Calculations on the reaction Co(tmeda)Cl2* → Co(CH3N(CH2)CH2CH2N(CH3)CH3)Cl2* + H* on Co/Si-terminated CoSi(100) precovered with 6.4 Cl per nm² (1.56 nm² cell, tmeda: tetramethylethylenediamine) with RPBE//rev-vdW-DF2 (remark: the barrier may be too low, as DFT didn't follow the whole path; any barrier to entering the layer is left out) yield an E_a,app (from the gas-phase reactant) of 2.69 eV.
With RPBE//rev-vdW-DF2, we obtain for the reaction Ir(MeCp)(cod)* → Ir(cyclo[C(CH2)CHCHCHCH])(cod)* + H* on Ir(111) precovered with 5.6 CO per nm² (1.61 nm² cell, cod: 1,5-cyclooctadiene) (remark: any barrier to entering the layer is left out) an E_a,app (from the gas-phase reactant) of 1.93 eV.
With rev-vdW-DF2, we obtain for the reaction RuCp2* → Ru(Cp)* + (Cp)* on Ru(10-15) precovered with 8.9 O per nm² (A = 1.69 nm²) (remark: this method missed its lab check on clean surfaces' barriers; the layer has a lower arrangement that the search missed; the layer rearranges into a higher form than its reference, and a lower one may exist; the search may have missed a lower arrangement of the layer) an E_a,app (from the gas-phase reactant) of -1.78 eV and a transition-state energy relative to that on the clean surface, both referenced to the gas phase of 1.53 eV.
With r2SCAN+rVV10//rev-vdW-DF2, we obtain for the splitting of surface-bound CH3OH into surface-bound CH3O and one H adatom on Mo(321) with C6H5C2H5 preadsorbed at an areal density of 1.2 nm⁻² (1.67 nm² cell, PhEt: ethylbenzene) (remark: the same calculation in rev-vdW-DF2 missed its lab check on clean surfaces' barriers; any barrier to entering the layer is left out) an E_a,app (from the gas-phase reactant) of -0.74 eV.
Calculations on the decomposition of SiH4* to SiH3* + H* over silicon-terminated NbSi2(10-12) with preadsorbed niobium (16.9 atoms/nm²) (A = 1.53 nm²) with optB88-vdW//rev-vdW-DF2 (remark: the same calculation in rev-vdW-DF2 missed its lab check on clean surfaces' barriers; the surface itself rearranges; counts from the reactant's rearranged layer; the layer is metastable) yield an E_a,app (from the gas-phase reactant) of -2.18 eV.
Calculations on the reaction Pt(CH3)2(CO)2* → Pt(CH3)(CO)2* + CH3* on Si-terminated PtSi(011) (axes b < a < c) precovered with 5.7 Cl per nm² (A = 1.58 nm²) with rev-vdW-DF2 (remark: this method missed its lab check on clean surfaces' barriers) yield an E_a,app (from the gas-phase reactant) of 1.42 eV.
Calculations on the reaction Ru(tmm)(CO)3* → Ru(CO)3* + tmm* on Al-terminated RuAl(100) precovered with 14.9 Al per nm² (1.61 nm² cell, tmm: trimethylenemethane) with rev-vdW-DF2 (remark: this method missed its lab check on clean surfaces' barriers; the barrier may be far too high, as the path may not begin at the reactant's lowest pose; the surface itself rearranges; the layer is metastable; the path may rise further; only an estimate, as no saddle converged) yield an E_a,app (from the gas-phase reactant) of -1.43 eV.
Calculations on the reaction Al(CH3)3* → Al(CH3)2* + CH3* on Al/Sc-terminated Al3Sc(111) precovered with 2.5 (MeCp) per nm² (A = 2.03 nm²) with RPBE//rev-vdW-DF2 (remark: the surface itself rearranges; the layer rearranges into a higher form than its reference, and a lower one may exist; may include a further rebuilding of the surface; any barrier to entering the layer is left out) yield an E_a,app (from the gas-phase reactant) of 1.53 eV.
Calculations on the surface step Al(CH3)2Cl(ads) → Al(CH3)Cl(ads) + CH3(ads) on Al/Ir-terminated IrAl(110) with a preadsorbed PF3 coverage of 2.9 nm⁻² (A = 1.02 nm²) with RPBE//rev-vdW-DF2 (remark: the saddle has no imaginary mode on a rigid slab) yield an E_a,app (from the gas-phase reactant) of 0.22 eV.
With optB88-vdW//rev-vdW-DF2, we obtain for the reaction Ni(tmeda)Cl2* → NiCl2* + tmeda* on Al/Ni-terminated NiAl(110) precovered with 5.5 C2H5 per nm² (1.64 nm² cell, tmeda: tetramethylethylenediamine) (remark: the same calculation in rev-vdW-DF2 missed its lab check on clean surfaces' barriers; the layer has a lower arrangement that the search missed; the search may have missed a lower arrangement of the layer; any barrier to entering the layer is left out; DFT didn't follow the whole path) an E_a,app (from the gas-phase reactant) of -0.51 eV.
With RPBE//rev-vdW-DF2, we obtain for the reaction Rh(cod)(Cp)* → Rh(cod)* + (Cp)* on Rh(111) precovered with 5.7 NH per nm² (1.57 nm² cell, cod: 1,5-cyclooctadiene) (remark: the barrier may be too high, as the path starts above the reactants' lowest state; a lower path may have been missed) an E_a,app (from the gas-phase reactant) of 3.32 eV.
Calculations on the decomposition of SiH3N(CH3)2* to SiH2N(CH3)2* + H* over silicon-terminated TaSi2(10-12) with preadsorbed tantalum (17.7 atoms/nm²) (A = 1.53 nm²) with r2SCAN+rVV10//rev-vdW-DF2 (remark: the same calculation in rev-vdW-DF2 missed its lab check on clean surfaces' barriers; the layer has a lower arrangement that the search missed) yield an E_a,app (from the gas-phase reactant) of -3.86 eV.
With r2SCAN+rVV10//rev-vdW-DF2, we obtain for the elementary step SiH2F2* → SiH2F* + F* at the Co/Si-terminated (110) surface of CoSi2 (remark: the same calculation in rev-vdW-DF2 missed its lab check; a lower path, on which other bonds change too, may exist; it probably has a faster way to split; a reactant or product has no intact minimum) an E_a,app (from the gas-phase reactant) of 0.43 eV.
Calculations on the reaction Si2Cl6* → SiCl2SiCl3* + Cl* on Si-terminated Mo3Si(110) precovered with 3.0 PF3 per nm² (1.35 nm² cell) with r2SCAN+rVV10//rev-vdW-DF2 (remark: the same calculation in rev-vdW-DF2 missed its lab check on clean surfaces' barriers; the layer rearranges into a higher form than its reference, and a lower one may exist; any barrier to entering the layer is left out) yield an E_a,app (from the gas-phase reactant) of -0.22 eV.
With optB88-vdW//rev-vdW-DF2, we obtain for the elementary step Si2H6* → SiH3SiH2* + H* on NiSi2(111) (Si termination) with CH2CHCH2 pre-adsorbed at 5.2 per nm² (A = 1.15 nm²) (remark: the same calculation in rev-vdW-DF2 missed its lab check on clean surfaces' barriers; the layer has a lower arrangement that the search missed; the surface itself rearranges; counts from the reactant's rearranged layer; the search may have missed a lower arrangement of the layer) an E_a,app (from the gas-phase reactant) of 1.10 eV and a transition-state energy relative to that on the clean surface, both referenced to the gas phase of 0.94 eV.
Calculations on the decomposition of adsorbed Ti(CH3)Cl3 to adsorbed Ti(CH3)Cl2 and adsorbed Cl on silicon-terminated C54 TiSi2(111) with 17.6 preadsorbed hydrogen atoms per square nanometer (A = 1.36 nm²) with RPBE//rev-vdW-DF2 (remark: the layer has a lower arrangement that the search missed; the barrier may be far too high, as the path may not begin at the reactant's lowest pose; the saddle has no imaginary mode on a rigid slab; the surface itself rearranges; the search may have missed a lower arrangement of the layer; may include a further rebuilding of the surface) yield an E_a,app (from the gas-phase reactant) of 1.48 eV and a transition-state energy relative to that on the clean surface, both referenced to the gas phase of 0.50 eV.
Calculations on the reaction Ti(N(CH3)2)2Cl2* → Ti(N(CH3)2)Cl2* + N(CH3)2* on Al-terminated γ-TiAl(110) precovered with 6.6 H per nm² (A = 1.37 nm²) with r2SCAN+rVV10//rev-vdW-DF2 (remark: the same calculation in rev-vdW-DF2 missed its lab check on clean surfaces' barriers; the energy of spin polarization is rev-vdW-DF2's; counts from the reactant's rearranged layer; the slab's lower magnetic state isn't used) yield an E_a,app (from the gas-phase reactant) of -1.94 eV and a transition-state energy relative to that on the clean surface, both referenced to the gas phase of -0.19 eV.
Calculations on the reaction Ni(CH2CHCH2)(Cp)* → Ni(CH2CHCH)(Cp)* + H* on Ni/Si-terminated NiSi(111) precovered with 2.6 N(CH3)2 per nm² (A = 1.16 nm²) with RPBE//rev-vdW-DF2 (remark: the layer rearranges into a higher form than its reference, and a lower one may exist; the barrier may be too low, as DFT didn't follow the whole path; any barrier to entering the layer is left out) yield an E_a,app (from the gas-phase reactant) of 2.12 eV.
With optB88-vdW//rev-vdW-DF2, we obtain for the elementary step Al(CH3)2Cl* → Al(CH3)2* + Cl* on Al3Ti(110) (Al termination) with CH3CH(CH3)O pre-adsorbed at 3.6 per nm² (A = 1.4 nm²) (remark: the same calculation in rev-vdW-DF2 missed its lab check on clean surfaces' barriers; the saddle has no imaginary mode on a rigid slab; the layer rearranges into a higher form than its reference, and a lower one may exist; any barrier to entering the layer is left out) an E_a,app (from the gas-phase reactant) of -0.63 eV.
With RPBE//rev-vdW-DF2, we obtain for the reaction Cu(dmap)2* → Cu(dmap)* + dmap* on Al-terminated θ-CuAl2(001) precovered with 5.5 C2H5 per nm² (1.83 nm² cell, dmap: 1-dimethylamino-2-propoxide) (remark: the surface itself rearranges; the layer rearranges into a higher form than its reference, and a lower one may exist; any barrier to entering the layer is left out) an E_a,app (from the gas-phase reactant) of 3.55 eV.